Calculated properties

Task: estimate the rev-vdW-DF2 on r2SCAN+rVV10 geometries result for the reaction Si-N + HCl → Si-Cl + H-N of one molecule with one Si-N bond in hydrogenated amorphous silicon carbonitride (SiCN:H) with 21% H (modelled as Si46N32C26H28) (at one 1.73 Å bond picked as typical, with the attacked Si bonded to 2 N and 2 C, and the leaving N to 3 Si at angles of 121° and 122° to the bond) (remark: not checked against measurements; the glass is a bond-switching model; this glass's gap and easiest reactions may be those of defects).
Answer: pre-reactive complex energy relative to the separated reactants (free molecule and empty glass) 1.09 eV

Task: estimate the r2SCAN+rVV10 result for the reaction Al-O + H2 → Al-H + H-O of one molecule with one Al-O bond in non-crystalline Zr2Al2O7 (attack at Al 5-fold coordinated by O, leaving O linked to 2 Al and 1 Zr at 104° and 136° to the reacting bond, one 1.81 Å bond chosen for low product energy) (remark: not checked against measurements; a learned potential made the glass; the search is unsure in glasses with a metal).
Answer: pre-reactive complex energy relative to the separated reactants (free molecule and empty glass) 0.94 eV